Calculated properties

Crystal; Case; Theory; Remark; Result
aqueous HF etching step breaking the Si-O bond of SiH(CH3)2-OSiH3 (silylated oxide or low-k film cluster model); with 3 extra explicit water molecules and 1 M etchant, via an associative route; PBE0-D3(BJ)/SMD//B3LYP-D4; "this method missed its lab check; in ωB97M-V/SMD it lies below a neighboring minimum, so is no barrier from that side"; Gibbs free energy of the first transition state (Si-F bond formation and 2 H transfers) relative to the separated reactants at 25 °C 80.9 kJ/mol
Si–Si bond oxidation in SiF3-SiH3 (Si cluster model) by aqueous ClO⁻; 3 extra explicit H2O, [etchant] = 1 M, multistep oxidation pathway; ωB97M-V/SMD//B3LYP-D4; "this method missed its lab check; no saddle was found, so a constrained structure stands in for it"; activation free energy ΔG‡ from the isolated reactants to TS1 at 25 °C (H transfer with formation of the Si-O bond) 37.9 kJ/mol
Ge–Ge oxidation in Ge(OH)F2–GeH3 (Ge cluster model) by CH3CO3H(aq); 3 extra explicit H2O, [etchant] = 1 M, multistep oxidation pathway; ωB97M-V/SMD//B3LYP-D4; "this method missed its lab check; no saddle was found, so a constrained structure stands in for it"; Gibbs energy at 25 °C of transition state 1 (Ge–O formation with Ge–Ge scission) with respect to the infinitely separated reactants 35.5 kJ/mol
NH3-aided attack of water that breaks the Ge–Ge bond of the Ge cluster model GeH(OH)2-GeH3 in the aqueous phase; with 3 extra explicit water molecules and 1 M etchant, via an associative route; ωB97M-V/C-PCM//B3LYP-D4; "this method missed its lab check; in ωB97M-V/SMD it lies below a neighboring minimum, so is no barrier from that side"; activation free energy ΔG‡ from the isolated reactants to TS1 at 25 °C (H transfer with formation of the Ge-O bond) 57.6 kJ/mol
the aqueous oxidation of the Si-H bond of Si(SiH3)3-H (a cluster model of silicon) by HO2⁻; 1 further explicit water, etchant at 1 mol/L, multistep oxidation; ωB97M-V/C-PCM//B3LYP-D4; "this method missed its lab check; in ωB97M-V/SMD it lies below a neighboring minimum, so is no barrier from that side; with so few waters the separated reactants lie too high, so the etchant seems too reactive"; ΔG of TS1 for Si-O bond formation at 25 °C with respect to the separate reactants 11.2 kJ/mol
Si-Br scission by HF2⁻ (aq., Si(SiH3)3-Br cluster for post-halogen-etch Si); with 2 extra explicit water molecules and 1 M etchant, via an associative route; LC-ωPBE-D3(BJ)/SMD//B3LYP-D4; "this method missed its lab check; no saddle was found, so a constrained structure stands in for it"; "ΔG of TS1 for Si-F bond formation at 25 °C with respect to the separate reactants 32.8 kJ/mol; ΔG‡(TS2) with respect to the separated reactants for Si–Br bond scission at 25 °C -9.4 kJ/mol"
the aqueous cleavage of the Si-O bond of SiF3-OSiH3 (a cluster model of SiO2) by F⁻; no further explicit waters, etchant at 1 mol/L, associative path; LC-ωPBE-D3(BJ)/SMD//B3LYP-D4; "this method missed its lab check; the vibrations don't confirm a saddle; with so few waters the separated reactants lie too high, so the etchant seems too reactive"; ΔG of TS1 for Si-F bond formation at 25 °C with respect to the separate reactants 22.0 kJ/mol
Si–N bond-breaking reaction of Si(OH)3-NHSi(OH)3 (a cluster representing silicon nitride) with HF and H3PO4 in water; 3 additional explicit water molecules, 1 M preassociated etchant, associative pathway; PBE0-D3(BJ)/SMD//B3LYP-D4; "this method missed its lab check; in ωB97M-V/SMD it lies below a neighboring minimum, so is no barrier from that side"; Gibbs free energy of the first transition state (Si-F bond formation and 2 H transfers) relative to the separated reactants at 25 °C 24.9 kJ/mol